Relaxed structures from a DFT study of the reaction O-H* + SiH(NMe2)3 → O-SiH(NMe2)2* + HNMe2 (first ligand exchange) on Ge(100)-(2×1), with one OH and one H on each dimer, and every OH on the same side of the row

They can include metastable forms and reference structures, such as a clean host or a free molecule. Learned potentials proposed many of the starting structures, and made any amorphous part.

A slab (C4Ge56H36N2O4Si), relaxed in r2SCAN+rVV10 with the first 32 atoms held:
103
Lattice="11.3135 0 0 0 11.3135 0 0 0 30" pbc="T T F"
H 3.678 0.85 6.012
H 9.329 0.845 6
H 4.81 1.982 6.005
H 10.466 1.981 6.005
H 0.845 3.673 6
H 6.507 3.678 6.011
H 1.98 4.81 6.005
H 7.639 4.81 6.005
H 3.673 6.502 6
H 9.335 6.507 6.012
H 4.809 7.638 6.005
H 10.467 7.639 6.005
H 0.85 9.335 6.012
H 6.502 9.33 6
H 1.982 10.467 6.005
H 7.637 10.466 6.005
Ge 2.828 0 6.94
Ge 8.485 0 6.94
Ge 0 2.828 6.94
Ge 5.657 2.828 6.94
Ge 2.828 5.657 6.94
Ge 8.485 5.657 6.94
Ge 0 8.485 6.94
Ge 5.657 8.485 6.94
Ge 1.414 1.414 8.354
Ge 7.071 1.414 8.354
Ge 4.243 4.243 8.354
Ge 9.899 4.243 8.354
Ge 1.414 7.071 8.354
Ge 7.071 7.071 8.354
Ge 4.243 9.899 8.354
Ge 9.899 9.899 8.354
Ge 11.291 0.02 9.764
Ge 2.808 2.848 9.76
Ge 8.508 2.801 9.758
Ge 0.022 5.637 9.757
Ge 5.635 5.678 9.76
Ge 2.84 8.471 9.763
Ge 8.465 8.509 9.76
Ge 5.68 11.296 9.758
Ge 4.248 1.417 11.091
Ge 7.074 4.236 11.081
Ge 9.908 7.078 11.086
Ge 1.407 9.904 11.107
Ge 1.406 4.235 11.247
Ge 4.235 7.073 11.242
Ge 7.079 9.911 11.249
Ge 9.897 1.408 11.258
Ge 8.508 5.638 12.432
Ge 2.84 0.003 12.462
Ge 5.669 2.825 12.46
Ge 11.303 8.487 12.483
Ge 8.487 0.002 12.733
Ge 11.31 2.82 12.713
Ge 2.819 5.653 12.69
Ge 5.657 8.495 12.68
Ge 7.152 6.998 13.934
Ge 1.491 1.34 14.013
Ge 6.995 1.496 14.034
Ge 4.305 4.172 13.985
Ge 9.823 4.309 14.014
Ge 1.338 7.125 14.007
Ge 4.188 9.975 14.003
Ge 9.961 9.822 14.063
Ge 6.188 5.159 15.198
Ge 0.606 10.723 15.244
Ge 5.13 0.521 15.284
Ge 3.365 2.316 15.264
Ge 7.947 3.379 15.276
Ge 10.797 6.16 15.277
Ge 8.991 7.912 15.259
Ge 2.36 8.954 15.257
H 10.663 2.083 16.432
H 5.487 0.133 16.728
H 8.493 0.526 16.722
H 8.289 3.082 16.743
H 11.166 5.79 16.723
H 2.715 8.609 16.711
O 5.845 5.816 16.846
O 3.019 2.934 16.902
O 8.438 8.307 16.924
O 0.29 11.11 16.97
H 7.717 7.714 17.175
H 2.234 2.501 17.318
H 5.245 5.24 17.334
Si 10.994 1.186 17.575
C 8.415 0.373 17.804
H 8.322 10.607 17.973
H 7.494 0.866 18.138
H 11.287 3.814 18.394
N 9.572 0.938 18.478
N 0.926 1.945 18.505
H 1.981 0.174 18.891
C 0.654 3.271 19.052
H 1.583 3.845 19.126
C 1.831 1.158 19.337
H 2.803 1.658 19.406
C 9.536 0.758 19.914
H 0.199 3.223 20.05
H 9.486 11.01 20.194
H 8.658 1.256 20.341
H 1.446 1.024 20.356
H 10.424 1.189 20.375

A slab (C4Ge56H36N2O4Si), relaxed in r2SCAN+rVV10 with the first 32 atoms held:
103
Lattice="11.3135 0 0 0 11.3135 0 0 0 30" pbc="T T F"
H 3.678 0.85 6.012
H 9.329 0.845 6
H 4.81 1.982 6.005
H 10.466 1.981 6.005
H 0.845 3.673 6
H 6.507 3.678 6.011
H 1.98 4.81 6.005
H 7.639 4.81 6.005
H 3.673 6.502 6
H 9.335 6.507 6.012
H 4.809 7.638 6.005
H 10.467 7.639 6.005
H 0.85 9.335 6.012
H 6.502 9.33 6
H 1.982 10.467 6.005
H 7.637 10.466 6.005
Ge 2.828 0 6.94
Ge 8.485 0 6.94
Ge 0 2.828 6.94
Ge 5.657 2.828 6.94
Ge 2.828 5.657 6.94
Ge 8.485 5.657 6.94
Ge 0 8.485 6.94
Ge 5.657 8.485 6.94
Ge 1.414 1.414 8.354
Ge 7.071 1.414 8.354
Ge 4.243 4.243 8.354
Ge 9.899 4.243 8.354
Ge 1.414 7.071 8.354
Ge 7.071 7.071 8.354
Ge 4.243 9.899 8.354
Ge 9.899 9.899 8.354
Ge 11.291 0.019 9.763
Ge 8.499 2.799 9.759
Ge 2.81 2.851 9.76
Ge 0.026 5.646 9.758
Ge 5.634 5.676 9.762
Ge 2.837 8.46 9.761
Ge 8.466 8.509 9.761
Ge 5.687 11.299 9.757
Ge 4.261 1.427 11.086
Ge 7.062 4.228 11.09
Ge 9.915 7.089 11.093
Ge 1.398 9.887 11.1
Ge 1.417 4.251 11.244
Ge 4.231 7.065 11.248
Ge 9.888 1.403 11.253
Ge 7.08 9.909 11.251
Ge 8.523 5.624 12.413
Ge 2.869 11.284 12.415
Ge 5.646 2.842 12.498
Ge 11.288 8.508 12.515
Ge 11.309 2.832 12.676
Ge 2.819 5.659 12.724
Ge 5.653 8.489 12.675
Ge 8.483 11.31 12.742
Ge 1.513 1.335 13.895
Ge 7.168 6.987 13.893
Ge 6.99 1.49 14.036
Ge 9.841 4.311 14.007
Ge 1.329 7.145 14.028
Ge 4.185 9.964 14.008
Ge 4.291 4.182 14.074
Ge 9.944 9.841 14.122
Ge 6.24 5.168 15.212
Ge 0.613 10.824 15.222
Ge 5.13 0.51 15.288
Ge 3.32 2.259 15.253
Ge 7.979 3.353 15.272
Ge 10.793 6.163 15.291
Ge 8.967 7.892 15.273
Ge 2.331 8.993 15.27
H 5.482 0.129 16.735
H 8.346 3.023 16.729
H 11.152 5.775 16.733
H 2.692 8.655 16.725
O 6.014 5.949 16.833
O 0.477 0.256 16.853
O 2.754 2.665 16.908
O 8.315 8.185 16.919
H 2.024 2.073 17.142
H 7.583 7.57 17.082
H 5.586 5.37 17.473
H 8.023 0.707 17.726
H 10.739 9.508 17.832
H 8.448 10.305 17.917
H 2.66 11.163 17.972
Si 11.169 10.882 18.22
C 8.444 11.274 18.417
N 9.781 0.329 18.844
H 9.461 2.421 18.887
C 2.518 11.032 19.044
H 3.019 10.101 19.343
H 7.767 11.208 19.278
N 1.107 11.007 19.376
C 9.833 1.607 19.524
H 3.026 0.548 19.552
H 10.859 1.843 19.812
H 9.217 1.589 20.432
C 0.871 10.784 20.788
H 11.114 10.751 20.994
H 1.316 9.839 21.128
H 1.311 0.277 21.39
